Calculated properties

## amorphous In-Zn oxide (In:Zn = 2:1), O atom (bonded to 2 In and 2 Zn; to 1 In and 2 Zn without the defect; 3.53 Å from the defect) at an O vacancy holding one H (charge +1; as H on metal; the missing O was bonded to 2 In and 1 Zn; nearest metals Zn at 1.8 Å, In at 2.1 Å, In at 2.6 Å, In at 3.7 Å and Zn at 3.8 Å)
DFT (r2SCAN) results
remark: not checked against measurements; a learned potential made the glass; includes a lasting rearrangement of the glass; without the cell's charged background, about 0.2 eV higher per unit of positive charge; with the core hole its sign may differ
initial-state O 1s binding-energy shift (relative to its element's mean in the defect-free film): 0.23 eV
initial-state O 1s binding-energy shift (relative to the same atom without the defect): 0.48 eV

## amorphous In-Ga-Zn oxide (In:Ga:Zn = 1:4:1), O atom (bonded to 2 Ga and 1 Zn; 3.02 Å from the defect) at an O vacancy holding one H (charge +1; as H on metal; the missing O was bonded to 1 In and 2 Ga; nearest metals Ga at 2.1 Å, In at 2.5 Å, Ga at 2.6 Å, Ga at 3.2 Å and Ga at 3.4 Å)
DFT (r2SCAN) results
remark: not checked against measurements; a learned potential made the glass; without the cell's charged background, about 0.2 eV higher per unit of positive charge; with the core hole its sign may differ
initial-state O 1s binding-energy shift (relative to its element's mean in the defect-free film): 0.51 eV
initial-state O 1s binding-energy shift (relative to the same atom without the defect): 0.18 eV

## amorphous In-Ga oxide (In:Ga = 3:1), O atom (bonded to 3 In and 1 Ga; 2.91 Å from the defect) at an O vacancy holding one H (charge +1; as H on metal; the missing O was bonded to 3 In and 1 Ga; nearest metals Ga at 1.8 Å, In at 2.2 Å, In at 2.3 Å, In at 2.8 Å and Ga at 3.4 Å)
DFT (r2SCAN) results
remark: not checked against measurements; a learned potential made the glass; without the cell's charged background, about 0.2 eV higher per unit of positive charge; with the core hole its sign may differ
initial-state O 1s binding-energy shift (relative to its element's mean in the defect-free film): 0.21 eV
initial-state O 1s binding-energy shift (relative to the same atom without the defect): 0.16 eV

## amorphous 3:1:1 indium-gallium-zinc oxide, O atom (bonded to 3 In and 1 Ga; 3.70 Å from the defect) at interstitial H (charge -1; as H on metal; nearest metals In at 1.8 Å, In at 2.2 Å, In at 2.8 Å, Ga at 3.6 Å and In at 3.6 Å)
DFT (r2SCAN) results
remark: not checked against measurements; a learned potential made the glass; the structure isn't a minimum in HSE06; usually not the lowest form at this charge; includes a lasting rearrangement of the glass; without the cell's charged background, about 0.2 eV higher per unit of positive charge; with the core hole its sign may differ
initial-state O 1s binding-energy shift (relative to its element's mean in the defect-free film): -0.09 eV
initial-state O 1s binding-energy shift (relative to the same atom without the defect): 0.17 eV